Relaxed structures from a DFT study of Al on Si's site next to Al on Si's site in Si2N2O (Cmc21)

They can include metastable forms and reference structures, such as a clean host or a free molecule. Learned potentials proposed many of the starting structures, and made any amorphous part.

A periodic cell (Al2N64O32Si62, charge +1, net moment 3 μB), relaxed in HSE06:
160
Lattice="-4.4433 -8.2584 -9.7141 4.4433 8.2584 -9.7141 13.33 2.7528 0" pbc="T T T"
N 6.393 2.07 -17.755
N 11.361 2.069 -17.762
N 1.933 -0.672 -17.749
O 8.877 1.127 -17.265
O 13.322 3.899 -17.234
Si 1.569 0.835 -16.991
Si 7.307 0.838 -16.981
Si 10.446 0.809 -17.031
Si 11.75 3.583 -17.038
N 10.825 0.657 -15.357
N 11.359 3.421 -15.359
N 2.474 -2.069 -15.327
N 1.945 0.688 -15.319
N 6.964 0.691 -15.309
N 2.524 3.434 -15.321
N 6.391 3.44 -15.331
O 4.464 1.585 -14.863
O 8.889 -1.156 -14.793
O 8.87 4.352 -14.796
O -0.01 -1.148 -14.737
Si 11.746 1.902 -14.656
Si 10.435 4.695 -14.678
Si 10.463 -0.853 -14.583
Si 1.586 -0.817 -14.554
Si 7.317 -0.824 -14.556
Si 2.903 1.923 -14.578
Si 6.019 1.932 -14.576
Si 7.287 4.696 -14.568
N 10.787 4.829 -12.981
N 2.497 -3.432 -12.897
N 6.368 -3.436 -12.887
N 1.981 -0.679 -12.897
N 6.943 -0.675 -12.888
N 10.849 -0.702 -12.898
N 11.331 2 -12.94
N 2.602 2.067 -12.899
N 6.381 2.085 -12.901
N 6.923 4.838 -12.901
N 15.258 7.565 -12.893
O 13.448 3.975 -12.456
O 0.007 -4.368 -12.384
O 4.448 -1.597 -12.366
O 8.884 1.162 -12.396
O 4.451 3.958 -12.369
O 8.737 6.784 -12.336
Si 1.645 0.846 -12.157
Al 10.373 6.472 -12.172
Si -1.554 -4.71 -12.134
Si 1.584 -4.681 -12.145
Si 2.879 -1.929 -12.137
Si 6.016 -1.923 -12.137
Si 10.409 0.745 -12.104
Si 7.292 0.84 -12.145
Si 2.891 3.586 -12.147
Si 6.011 3.596 -12.142
Al 11.857 3.608 -12.072
Si 7.215 6.366 -12.139
N -1.94 -4.831 -10.465
N 1.952 -4.837 -10.47
N 6.907 -4.829 -10.471
N 2.477 -2.08 -10.472
N 6.402 -2.069 -10.47
N 1.98 0.673 -10.476
N 6.95 0.69 -10.475
N 10.848 0.675 -10.457
N 2.507 3.418 -10.478
N 6.405 3.432 -10.476
N 6.844 6.184 -10.469
N 11.369 8.913 -10.477
N 15.286 8.92 -10.468
N 11.335 3.431 -10.36
N 10.897 6.148 -10.381
O 4.433 -3.885 -9.959
O -0.008 -1.117 -9.978
O 8.899 -1.135 -9.969
O 8.857 4.472 -9.956
O 13.341 7.084 -9.953
O -0.002 -6.668 -9.949
O 4.459 1.606 -9.948
O 4.415 7.141 -9.941
Si -1.575 -6.346 -9.708
Si 1.566 -6.338 -9.713
Si 2.861 -3.58 -9.713
Si 6.003 -3.574 -9.724
Si 1.573 -0.823 -9.723
Si 7.324 -0.822 -9.726
Si 10.47 -0.844 -9.693
Si 2.887 1.915 -9.714
Si 6.027 1.932 -9.715
Si 11.759 1.924 -9.66
Si 7.262 4.707 -9.711
Si 5.982 7.447 -9.703
Si 14.929 7.41 -9.724
Si 11.812 7.473 -9.655
Si 16.176 10.185 -9.721
Si 10.416 4.619 -9.606
N 6.382 -3.424 -8.05
N 6.943 -0.665 -8.061
N 15.28 7.561 -8.05
N -1.952 -6.187 -8.038
N 2.496 -3.431 -8.04
N 1.932 -0.68 -8.046
N 10.839 -0.688 -8.028
N 11.406 2.049 -7.99
N 2.495 2.066 -8.045
N 6.406 2.089 -8.05
N 6.925 4.837 -8.035
N 10.783 4.802 -7.955
N 11.374 7.576 -8.012
O 0.004 -4.362 -7.543
O 4.438 -1.595 -7.53
O 8.899 1.151 -7.549
O 4.442 3.896 -7.53
O 13.319 3.919 -7.518
O 8.875 6.673 -7.518
Si -1.562 -4.683 -7.28
Si 1.573 -4.673 -7.289
Si 2.863 -1.916 -7.289
Si 6.016 -1.9 -7.316
Si 1.563 0.83 -7.289
Si 7.325 0.844 -7.305
Si 10.458 0.815 -7.26
Si 2.876 3.567 -7.289
Si 6.015 3.585 -7.282
Si 7.298 6.344 -7.281
Si 11.759 3.57 -7.241
Si 10.436 6.335 -7.243
N 2.49 -2.059 -5.614
N 6.407 -2.054 -5.643
N 1.943 0.682 -5.618
N 6.951 0.696 -5.641
N 10.819 0.679 -5.59
N 2.504 3.422 -5.614
N 6.385 3.437 -5.611
N 11.379 3.435 -5.577
N 10.826 6.198 -5.583
O -0.017 -1.156 -5.169
O 8.909 -1.171 -5.176
O 4.451 1.595 -5.09
O 8.877 4.373 -5.109
Si 1.539 -0.822 -4.871
Si 7.355 -0.802 -4.892
Si 10.465 -0.841 -4.858
Si 2.878 1.908 -4.856
Si 6.025 1.922 -4.861
Si 7.305 4.681 -4.857
Si 11.757 1.919 -4.848
Si 10.446 4.679 -4.841
N 1.82 -0.679 -3.186
N 7.053 -0.631 -3.235
N 2.495 2.057 -3.184
N 6.409 2.075 -3.188
N 11.425 2.062 -3.17
O 8.924 1.232 -2.617
O 13.306 3.979 -2.638
Si 1.534 0.84 -2.425
Si 7.362 0.847 -2.446
Si 10.481 0.829 -2.426
Si 11.748 3.589 -2.423
N 1.935 0.685 -0.756

A periodic cell (Al2N64O32Si62, net moment 2 μB), relaxed in HSE06:
160
Lattice="-4.4433 -8.2584 -9.7141 4.4433 8.2584 -9.7141 13.33 2.7528 0" pbc="T T T"
N 1.94 -0.672 -17.751
N 6.402 2.072 -17.755
N 11.363 2.069 -17.765
O 8.888 1.124 -17.26
O 13.329 3.9 -17.246
Si 1.572 0.836 -16.993
Si 7.319 0.838 -16.98
Si 10.463 0.812 -17.008
Si 11.758 3.574 -17.021
N 11.367 3.415 -15.358
N 2.488 -2.064 -15.325
N 1.961 0.692 -15.326
N 6.964 0.69 -15.311
N 10.839 0.653 -15.347
N 2.525 3.437 -15.325
N 6.4 3.44 -15.329
O 4.472 1.596 -14.861
O 8.883 -1.163 -14.818
O -0.001 -1.125 -14.847
O 8.877 4.364 -14.803
Si 10.453 4.678 -14.667
Si 1.565 -0.814 -14.571
Si 7.319 -0.826 -14.557
Si 10.457 -0.846 -14.571
Si 2.908 1.925 -14.58
Si 6.03 1.932 -14.571
Si 11.747 1.902 -14.576
Si 7.3 4.696 -14.567
N 10.803 4.845 -12.979
N 2.485 -3.428 -12.9
N 6.363 -3.436 -12.889
N 1.954 -0.673 -12.905
N 6.932 -0.679 -12.892
N 10.809 -0.723 -12.893
N 11.377 1.993 -12.934
N 2.607 2.067 -12.901
N 6.39 2.079 -12.897
N 6.931 4.837 -12.9
N 15.268 7.568 -12.898
O -0.005 -4.375 -12.384
O 4.435 -1.599 -12.372
O 8.886 1.132 -12.374
O 4.459 3.955 -12.365
O 13.44 4.031 -12.429
O 8.735 6.804 -12.321
Si 10.467 0.806 -12.151
Si 1.622 0.858 -12.16
Al 10.37 6.464 -12.172
Si -1.579 -4.697 -12.144
Si 1.57 -4.678 -12.146
Si 2.861 -1.919 -12.145
Si 6.005 -1.921 -12.14
Si 7.315 0.83 -12.142
Al 11.842 3.544 -12.123
Si 2.896 3.584 -12.149
Si 6.022 3.59 -12.143
Si 7.217 6.367 -12.137
N -1.945 -4.83 -10.468
N 1.949 -4.833 -10.472
N 6.903 -4.83 -10.475
N 2.477 -2.077 -10.475
N 6.392 -2.07 -10.472
N 1.984 0.673 -10.48
N 6.941 0.682 -10.473
N 10.843 0.68 -10.464
N 2.507 3.421 -10.48
N 6.412 3.429 -10.475
N 6.841 6.18 -10.469
N 11.372 8.919 -10.476
N 15.292 8.921 -10.472
N 11.349 3.437 -10.369
N 10.898 6.153 -10.38
O 4.431 -3.887 -9.954
O -0.003 -1.121 -9.954
O 8.892 -1.15 -9.954
O 8.864 4.477 -9.954
O 13.345 7.094 -9.951
O 0 -6.666 -9.945
O 4.458 1.613 -9.945
O 4.416 7.147 -9.944
Si -1.576 -6.338 -9.714
Si 1.568 -6.335 -9.712
Si 2.859 -3.577 -9.716
Si 6.004 -3.575 -9.719
Si 1.574 -0.819 -9.723
Si 7.321 -0.827 -9.725
Si 10.465 -0.828 -9.712
Si 2.884 1.916 -9.716
Si 6.029 1.927 -9.716
Si 11.755 1.922 -9.678
Si 7.269 4.705 -9.711
Si 5.984 7.448 -9.702
Si 14.934 7.415 -9.721
Si 11.813 7.474 -9.658
Si 16.176 10.188 -9.718
Si 10.431 4.618 -9.62
N 6.392 -3.429 -8.05
N 6.938 -0.668 -8.059
N 15.286 7.565 -8.05
N -1.948 -6.186 -8.042
N 2.493 -3.429 -8.042
N 1.944 -0.677 -8.046
N 10.839 -0.687 -8.037
N 2.493 2.068 -8.047
N 6.407 2.087 -8.049
N 11.403 2.051 -7.997
N 6.927 4.836 -8.035
N 10.788 4.803 -7.962
N 11.378 7.578 -8.013
O 0.007 -4.365 -7.539
O 4.443 -1.605 -7.526
O 8.897 1.147 -7.545
O 4.442 3.89 -7.528
O 13.322 3.914 -7.513
O 8.878 6.671 -7.527
Si -1.565 -4.681 -7.288
Si 1.577 -4.674 -7.287
Si 2.867 -1.917 -7.288
Si 6.022 -1.911 -7.309
Si 1.567 0.83 -7.288
Si 7.323 0.839 -7.304
Si 10.461 0.815 -7.27
Si 2.872 3.569 -7.283
Si 6.015 3.583 -7.282
Si 7.302 6.344 -7.28
Si 11.759 3.567 -7.249
Si 10.44 6.334 -7.249
N 2.488 -2.061 -5.614
N 6.413 -2.059 -5.641
N 1.947 0.678 -5.618
N 6.95 0.696 -5.64
N 10.82 0.68 -5.596
N 2.495 3.418 -5.614
N 6.385 3.438 -5.612
N 11.378 3.437 -5.583
N 10.819 6.198 -5.586
O -0.018 -1.154 -5.171
O 8.91 -1.163 -5.17
O 4.451 1.597 -5.093
O 8.875 4.364 -5.103
Si 1.54 -0.824 -4.871
Si 7.352 -0.806 -4.888
Si 10.468 -0.839 -4.862
Si 2.876 1.911 -4.855
Si 6.024 1.923 -4.861
Si 11.755 1.921 -4.854
Si 7.303 4.685 -4.857
Si 10.443 4.68 -4.845
N 1.813 -0.684 -3.186
N 7.046 -0.627 -3.233
N 2.498 2.049 -3.184
N 6.409 2.079 -3.189
N 11.422 2.064 -3.175
O 8.925 1.228 -2.618
O 13.304 3.975 -2.638
Si 1.536 0.838 -2.427
Si 7.359 0.847 -2.448
Si 10.483 0.829 -2.428
Si 11.745 3.59 -2.425
N 1.939 0.683 -0.758

A periodic cell (Al2N64O32Si62, charge -1, net moment 1 μB), relaxed in HSE06:
160
Lattice="-4.4433 -8.2584 -9.7141 4.4433 8.2584 -9.7141 13.33 2.7528 0" pbc="T T T"
N 1.947 -0.677 -17.754
N 6.41 2.073 -17.756
N 11.383 2.068 -17.766
O 8.902 1.156 -17.24
O 13.335 3.902 -17.24
Si 1.579 0.83 -16.996
Si 7.332 0.831 -16.989
Si 10.471 0.818 -17.004
Si 11.763 3.574 -17.016
N 11.362 3.42 -15.357
N 2.482 -2.068 -15.327
N 1.968 0.689 -15.328
N 6.969 0.695 -15.313
N 10.85 0.657 -15.342
N 2.517 3.435 -15.324
N 6.4 3.441 -15.332
O 4.472 1.602 -14.86
O 8.886 -1.157 -14.813
O -0.001 -1.116 -14.841
O 8.875 4.364 -14.806
Si 10.45 4.686 -14.652
Si 1.567 -0.814 -14.571
Si 7.318 -0.825 -14.565
Si 10.461 -0.84 -14.57
Si 2.908 1.926 -14.578
Si 6.034 1.932 -14.575
Si 11.746 1.913 -14.565
Si 7.3 4.695 -14.567
N 10.803 4.855 -12.972
N 2.482 -3.426 -12.9
N 6.368 -3.438 -12.894
N 1.961 -0.674 -12.905
N 6.932 -0.679 -12.896
N 10.812 -0.72 -12.892
N 11.376 2.003 -12.925
N 2.605 2.065 -12.898
N 6.385 2.078 -12.898
N 6.915 4.831 -12.904
N 15.265 7.568 -12.898
O 13.44 4.02 -12.459
O -0.005 -4.377 -12.382
O 4.438 -1.604 -12.372
O 8.884 1.128 -12.373
O 4.449 3.95 -12.364
O 8.735 6.78 -12.446
Si 1.614 0.856 -12.163
Si 7.237 6.362 -12.154
Si -1.579 -4.697 -12.142
Si 1.573 -4.68 -12.145
Si 2.862 -1.92 -12.144
Si 6.009 -1.924 -12.145
Si 7.313 0.83 -12.144
Si 10.469 0.812 -12.146
Si 2.885 3.584 -12.143
Si 6.013 3.589 -12.14
Al 11.839 3.563 -12.096
Al 10.365 6.466 -12.093
N -1.949 -4.836 -10.468
N 1.949 -4.827 -10.471
N 6.913 -4.833 -10.476
N 2.481 -2.073 -10.474
N 6.394 -2.074 -10.476
N 1.97 0.672 -10.479
N 6.933 0.681 -10.475
N 10.839 0.671 -10.462
N 2.494 3.424 -10.475
N 6.396 3.433 -10.473
N 6.891 6.177 -10.474
N 11.395 8.935 -10.473
N 15.303 8.923 -10.474
N 11.373 3.435 -10.352
N 10.808 6.194 -10.353
O 4.435 -3.886 -9.952
O 8.888 -1.154 -9.951
O 4.437 7.139 -9.952
O 0.009 -6.655 -9.942
O -0.009 -1.15 -9.941
O 4.447 1.611 -9.943
O 8.876 4.367 -9.938
O 13.335 7.125 -9.935
Si -1.566 -6.342 -9.715
Si 1.588 -6.344 -9.717
Si 2.86 -3.576 -9.717
Si 6.009 -3.58 -9.721
Si 1.561 -0.823 -9.722
Si 7.317 -0.826 -9.727
Si 10.464 -0.831 -9.712
Si 2.87 1.919 -9.716
Si 6.02 1.93 -9.718
Si 11.741 1.933 -9.682
Si 7.311 4.685 -9.716
Si 10.46 4.683 -9.664
Si 6.01 7.434 -9.71
Si 11.751 7.417 -9.69
Si 14.906 7.422 -9.717
Si 16.194 10.182 -9.72
N 6.398 -3.431 -8.053
N 6.93 -0.669 -8.062
N 6.404 2.084 -8.052
N -1.944 -6.19 -8.042
N 2.49 -3.427 -8.044
N 1.947 -0.675 -8.047
N 10.835 -0.694 -8.035
N 11.402 2.043 -7.993
N 2.487 2.069 -8.044
N 6.931 4.835 -8.041
N 10.792 4.809 -7.971
N 11.4 7.583 -8.005
N 15.289 7.572 -8.047
O 0.006 -4.367 -7.532
O 4.442 -1.612 -7.526
O 8.893 1.135 -7.542
O 4.443 3.887 -7.526
O 13.319 3.904 -7.506
O 8.882 6.678 -7.505
Si -1.566 -4.684 -7.286
Si 1.579 -4.68 -7.29
Si 2.864 -1.918 -7.288
Si 6.023 -1.915 -7.307
Si 1.562 0.829 -7.287
Si 7.318 0.836 -7.303
Si 10.46 0.813 -7.272
Si 2.87 3.573 -7.285
Si 6.019 3.586 -7.287
Si 11.744 3.572 -7.266
Si 7.313 6.34 -7.282
Si 10.455 6.34 -7.269
N 2.483 -2.062 -5.615
N 6.414 -2.06 -5.644
N 1.948 0.678 -5.616
N 6.943 0.693 -5.641
N 10.818 0.677 -5.596
N 2.495 3.42 -5.613
N 6.388 3.437 -5.615
N 11.373 3.436 -5.59
N 10.822 6.2 -5.591
O -0.02 -1.152 -5.173
O 8.899 -1.159 -5.163
O 4.451 1.604 -5.091
O 8.874 4.367 -5.096
Si 1.537 -0.824 -4.868
Si 7.336 -0.806 -4.87
Si 10.458 -0.839 -4.859
Si 2.876 1.913 -4.855
Si 6.027 1.923 -4.857
Si 11.751 1.923 -4.861
Si 7.301 4.685 -4.858
Si 10.446 4.684 -4.854
N 1.803 -0.69 -3.181
N 7.028 -0.625 -3.226
N 2.497 2.049 -3.184
N 6.417 2.084 -3.19
N 11.426 2.064 -3.179
O 8.928 1.228 -2.635
O 13.308 3.978 -2.633
Si 1.539 0.834 -2.426
Si 7.359 0.84 -2.436
Si 10.481 0.83 -2.427
Si 11.748 3.588 -2.428
N 1.951 0.678 -0.759

A periodic cell (Al2N64O32Si62, charge +1, net moment 3 μB), relaxed in DD-r2SCAN (31.1% exact exchange):
160
Lattice="-4.4162 -8.2106 -9.6588 4.4162 8.2106 -9.6588 13.2486 2.7369 0" pbc="T T T"
N 6.35 2.056 -17.652
N 11.297 2.052 -17.658
N 1.916 -0.673 -17.646
O 8.823 1.121 -17.17
O 13.241 3.877 -17.139
Si 1.559 0.828 -16.894
Si 7.263 0.834 -16.883
Si 10.381 0.801 -16.934
Si 11.679 3.561 -16.942
N 10.754 0.652 -15.267
N 11.295 3.399 -15.27
N 2.468 -2.057 -15.238
N 1.928 0.684 -15.23
N 6.927 0.688 -15.22
N 2.516 3.414 -15.231
N 6.345 3.421 -15.241
O 4.437 1.57 -14.782
O 8.834 -1.154 -14.721
O -0.007 -1.148 -14.654
O 8.815 4.323 -14.718
Si 11.679 1.887 -14.582
Si 10.369 4.663 -14.599
Si 10.397 -0.854 -14.498
Si 1.578 -0.815 -14.471
Si 7.275 -0.822 -14.474
Si 2.887 1.909 -14.496
Si 5.982 1.919 -14.493
Si 7.243 4.667 -14.485
N 11.272 1.984 -12.864
N 10.713 4.797 -12.903
N 2.488 -3.416 -12.822
N 6.325 -3.42 -12.812
N 1.965 -0.679 -12.821
N 6.912 -0.675 -12.812
N 10.769 -0.709 -12.822
N 2.594 2.052 -12.824
N 6.337 2.068 -12.826
N 6.889 4.805 -12.825
N 15.159 7.518 -12.819
O 13.369 3.953 -12.399
O 0.005 -4.341 -12.319
O 4.424 -1.586 -12.3
O 8.834 1.166 -12.331
O 4.425 3.938 -12.303
O 8.68 6.754 -12.268
Si -1.545 -4.686 -12.066
Si 1.572 -4.654 -12.076
Si 2.865 -1.919 -12.068
Si 5.981 -1.912 -12.068
Si 1.636 0.841 -12.089
Si 7.253 0.835 -12.077
Si 2.875 3.565 -12.079
Si 5.974 3.574 -12.073
Si 7.168 6.328 -12.07
Al 10.304 6.445 -12.113
Si 10.341 0.727 -12.03
Al 11.793 3.591 -11.996
N -1.921 -4.807 -10.403
N 1.933 -4.806 -10.409
N 6.869 -4.802 -10.409
N 2.47 -2.067 -10.411
N 6.359 -2.057 -10.409
N 1.959 0.671 -10.416
N 6.917 0.686 -10.414
N 10.779 0.666 -10.396
N 2.498 3.399 -10.417
N 6.36 3.411 -10.415
N 6.808 6.147 -10.408
N 11.31 8.867 -10.415
N 15.183 8.867 -10.406
N 11.28 3.412 -10.296
N 10.817 6.118 -10.319
O 0 -6.637 -9.894
O 4.406 -3.867 -9.906
O -0.008 -1.119 -9.926
O 8.847 -1.136 -9.915
O 4.432 1.589 -9.896
O 8.804 4.44 -9.9
O 13.257 7.029 -9.901
O 4.386 7.093 -9.888
Si -1.562 -6.314 -9.653
Si 1.557 -6.301 -9.658
Si 2.845 -3.562 -9.658
Si 5.965 -3.556 -9.668
Si 1.563 -0.821 -9.669
Si 7.282 -0.821 -9.671
Si 2.871 1.9 -9.659
Si 5.989 1.916 -9.66
Si 7.218 4.676 -9.656
Si 14.835 7.362 -9.669
Si 16.076 10.122 -9.665
Si 10.407 -0.846 -9.637
Si 11.688 1.909 -9.607
Si 5.944 7.4 -9.647
Si 11.746 7.439 -9.596
Si 10.351 4.577 -9.547
N -1.933 -6.156 -7.99
N 2.487 -3.414 -7.992
N 6.338 -3.408 -8.002
N 1.916 -0.68 -8
N 6.908 -0.665 -8.013
N 10.767 -0.689 -7.979
N 2.486 2.049 -7.999
N 6.361 2.072 -8.002
N 6.887 4.804 -7.988
N 11.308 7.53 -7.964
N 15.179 7.511 -8.003
N 11.341 2.033 -7.944
N 10.715 4.771 -7.908
O 0.005 -4.336 -7.504
O 4.412 -1.584 -7.487
O 8.846 1.145 -7.51
O 4.414 3.874 -7.491
O 13.239 3.897 -7.477
O 8.821 6.632 -7.483
Si 5.979 -1.889 -7.273
Si 7.282 0.838 -7.263
Si -1.551 -4.658 -7.238
Si 1.563 -4.647 -7.247
Si 2.847 -1.906 -7.247
Si 1.554 0.823 -7.248
Si 10.394 0.809 -7.219
Si 2.858 3.544 -7.247
Si 11.69 3.547 -7.199
Si 5.976 3.562 -7.24
Si 7.255 6.305 -7.24
Si 10.372 6.298 -7.201
N 2.48 -2.047 -5.58
N 6.365 -2.043 -5.607
N 1.927 0.677 -5.585
N 6.916 0.692 -5.607
N 10.748 0.676 -5.556
N 2.494 3.401 -5.58
N 6.341 3.418 -5.578
N 11.316 3.416 -5.544
N 10.753 6.164 -5.549
O 8.857 -1.169 -5.154
O -0.018 -1.153 -5.147
O 4.425 1.58 -5.068
O 8.824 4.341 -5.083
Si 7.316 -0.799 -4.862
Si 1.528 -0.82 -4.843
Si 10.402 -0.839 -4.831
Si 2.863 1.892 -4.829
Si 5.988 1.908 -4.833
Si 11.687 1.905 -4.821
Si 10.381 4.649 -4.813
Si 7.262 4.651 -4.83
N 1.797 -0.681 -3.166
N 7.025 -0.632 -3.212
N 2.489 2.037 -3.164
N 6.364 2.059 -3.168
N 11.365 2.046 -3.15
O 8.872 1.23 -2.609
O 13.225 3.959 -2.624
Si 1.524 0.832 -2.411
Si 7.321 0.843 -2.433
Si 10.416 0.824 -2.413
Si 11.679 3.567 -2.408
N 1.919 0.679 -0.749

A periodic cell (Al2N64O32Si62, net moment 2 μB), relaxed in DD-r2SCAN (31.1% exact exchange):
160
Lattice="-4.4162 -8.2106 -9.6588 4.4162 8.2106 -9.6588 13.2486 2.7369 0" pbc="T T T"
N 6.359 2.058 -17.651
N 11.299 2.052 -17.661
N 1.924 -0.673 -17.648
O 8.834 1.118 -17.164
O 13.248 3.876 -17.151
Si 1.563 0.83 -16.895
Si 7.275 0.835 -16.88
Si 10.398 0.805 -16.91
Si 11.688 3.55 -16.922
N 10.768 0.648 -15.257
N 11.304 3.394 -15.268
N 2.481 -2.051 -15.236
N 1.945 0.689 -15.236
N 6.927 0.687 -15.221
N 2.517 3.417 -15.235
N 6.355 3.421 -15.239
O 0.001 -1.124 -14.77
O 4.446 1.582 -14.78
O 8.828 -1.162 -14.738
O 8.823 4.335 -14.721
Si 10.388 4.646 -14.586
Si 1.556 -0.812 -14.488
Si 7.276 -0.824 -14.473
Si 10.392 -0.845 -14.487
Si 2.893 1.911 -14.497
Si 5.992 1.919 -14.487
Si 11.679 1.886 -14.492
Si 7.256 4.666 -14.483
N 11.32 1.973 -12.857
N 10.729 4.811 -12.899
N 2.475 -3.411 -12.824
N 6.319 -3.42 -12.814
N 1.935 -0.673 -12.829
N 6.896 -0.679 -12.816
N 10.735 -0.725 -12.817
N 2.599 2.051 -12.825
N 6.346 2.063 -12.821
N 6.896 4.805 -12.823
N 15.169 7.52 -12.822
O 13.358 4.015 -12.372
O -0.006 -4.349 -12.318
O 4.408 -1.588 -12.306
O 8.833 1.127 -12.307
O 4.433 3.934 -12.297
O 8.678 6.77 -12.254
Si -1.568 -4.672 -12.074
Si 1.559 -4.65 -12.077
Si 2.844 -1.908 -12.076
Si 5.967 -1.911 -12.07
Si 7.273 0.824 -12.072
Si 10.404 0.798 -12.081
Si 1.61 0.853 -12.093
Si 2.88 3.562 -12.08
Si 5.985 3.568 -12.072
Si 7.171 6.329 -12.067
Al 10.303 6.435 -12.113
Al 11.777 3.516 -12.049
N -1.927 -4.804 -10.406
N 1.93 -4.802 -10.41
N 6.865 -4.803 -10.413
N 2.469 -2.063 -10.413
N 6.347 -2.059 -10.409
N 1.961 0.67 -10.419
N 6.905 0.677 -10.41
N 10.77 0.673 -10.401
N 2.497 3.401 -10.418
N 6.368 3.408 -10.412
N 6.805 6.144 -10.406
N 11.313 8.874 -10.414
N 15.19 8.869 -10.409
N 11.299 3.418 -10.304
N 10.82 6.125 -10.318
O 0.001 -6.633 -9.89
O 4.404 -3.87 -9.898
O 8.838 -1.151 -9.899
O -0.003 -1.128 -9.898
O 4.431 1.598 -9.893
O 8.812 4.448 -9.898
O 13.261 7.04 -9.9
O 4.388 7.099 -9.89
Si -1.565 -6.306 -9.658
Si 1.559 -6.297 -9.656
Si 2.843 -3.557 -9.66
Si 5.966 -3.558 -9.662
Si 1.561 -0.818 -9.667
Si 7.278 -0.826 -9.668
Si 10.401 -0.828 -9.656
Si 2.866 1.901 -9.661
Si 5.991 1.912 -9.66
Si 7.227 4.675 -9.655
Si 14.84 7.368 -9.665
Si 16.076 10.125 -9.661
Si 11.683 1.907 -9.624
Si 10.369 4.573 -9.562
Si 5.946 7.401 -9.646
Si 11.748 7.442 -9.597
N -1.93 -6.155 -7.994
N 2.483 -3.411 -7.993
N 6.348 -3.414 -8.001
N 1.929 -0.676 -7.999
N 6.902 -0.669 -8.009
N 10.768 -0.688 -7.988
N 11.337 2.036 -7.95
N 2.484 2.052 -7.999
N 6.361 2.07 -8.001
N 6.89 4.803 -7.987
N 11.311 7.534 -7.965
N 15.185 7.516 -8.002
N 10.721 4.773 -7.916
O 0.007 -4.339 -7.499
O 4.417 -1.595 -7.482
O 8.843 1.141 -7.505
O 4.415 3.869 -7.489
O 13.242 3.892 -7.472
O 8.825 6.63 -7.491
Si 5.986 -1.901 -7.265
Si 7.28 0.833 -7.262
Si -1.554 -4.655 -7.246
Si 1.566 -4.647 -7.244
Si 2.851 -1.906 -7.245
Si 1.558 0.824 -7.246
Si 10.397 0.809 -7.229
Si 2.855 3.547 -7.242
Si 11.69 3.544 -7.208
Si 5.977 3.561 -7.241
Si 7.26 6.306 -7.239
Si 10.376 6.297 -7.207
N 2.479 -2.049 -5.579
N 6.371 -2.048 -5.603
N 1.931 0.674 -5.583
N 6.914 0.692 -5.605
N 10.75 0.677 -5.562
N 2.485 3.397 -5.58
N 6.341 3.419 -5.578
N 10.747 6.163 -5.552
N 11.314 3.418 -5.549
O -0.018 -1.151 -5.147
O 8.858 -1.161 -5.147
O 4.425 1.583 -5.067
O 8.821 4.333 -5.077
Si 7.312 -0.803 -4.858
Si 1.529 -0.822 -4.843
Si 10.405 -0.837 -4.834
Si 2.86 1.897 -4.826
Si 5.987 1.91 -4.832
Si 11.685 1.907 -4.827
Si 10.379 4.65 -4.816
Si 7.259 4.656 -4.829
N 1.793 -0.685 -3.165
N 7.017 -0.627 -3.211
N 2.489 2.031 -3.163
N 11.361 2.048 -3.155
N 6.365 2.065 -3.168
O 8.873 1.226 -2.609
O 13.223 3.955 -2.624
Si 1.525 0.832 -2.412
Si 7.318 0.844 -2.433
Si 10.419 0.823 -2.414
Si 11.675 3.569 -2.41
N 1.923 0.678 -0.751
